[HSE06] wurtzite zinc(II) oxide, nearest-neighbor Cu(Zn)–Ga(Zn) pair, charge +1, spin 1/2, about C1 symmetry, nucleus: Cu with 4 O at 1.91 to 2.20 Å, part of the defect and with the most spin (remark: transition-metal guests' couplings missed their lab check; the orbital term is left out, and may be large): dipolar ⁶³Cu hyperfine coupling A_dip (A∥ = A_iso + 2A_dip) = -289 MHz
[PBEsol on HSE06 geometries] sapphire (aluminum oxide), nearest-neighbor C(O)–Cu(i) pair, charge +1, spin 1, about C1 symmetry, nucleus: Cu with 1 C at 1.89 Å, 5 O at 1.98 to 2.11 Å and 2 Al at 2.21 to 2.27 Å, part of the defect, 1.89 Å from the atom with the most spin (remark: transition-metal guests' couplings missed their lab check; the orbital term is left out, and may be large): dipolar ⁶³Cu hyperfine coupling A_dip (A∥ = A_iso + 2A_dip) = 89.2 MHz